First-principles data

NH$_2$/NH-terminated β-Si$_3$N$_4$(0001) (6.0 and 6.0 nm⁻², respectively), etch step (*N)2SiF2 + HCl(g) → (*N)SiClF2 + *NH (HCl breaking the Si-N back bond; once the site has reacted with 1 HF; the site also has a dative bond to *NH2), 1.50 nm² cell; RPBE//r²SCAN+rVV10 (remark: not checked against measurements; other bonds change too); E$_{rxn}$ at the lowest-energy site found, separated reactants → product -0.95 eV
reaction CH$_3$C(C)CH$_2$* → CH$_2$C(C)CH$_2$* + H* on Al-terminated D023-ZrAl$_3$(110); RPBE//rev-vdW-DF2 (remark: not checked against measurements); reaction energy with each species adsorbed separately 0.09 eV